r²SCAN+rVV10 run on ordered Sn₀.₅Ge₀.₅S₀.₅Te₀.₅ (R3m, #160) finished: lattice constant a = 4.124 Å, lattice constant c = 21.26 Å
GGA-PBE run on MgScAlO₄ (magnesium scandium aluminum oxide) (R3m, #160) finished: lattice constant a = 3.267 Å, lattice constant c = 25.07 Å
GGA-PBEsol run on AlBP₂ (C2/m, #12) finished: lattice constant a = 11.88 Å, lattice constant b = 3.417 Å, lattice constant c = 6.209 Å, density = 2.663 g/cm³, mean distance to the nearest neighbour = 2.007 Å, β of the conventional cell = 99.04 °
r²SCAN+rVV10 run on GeO (P4/nmm, #129) finished: lattice constant a = 3.554 Å, lattice constant c = 4.305 Å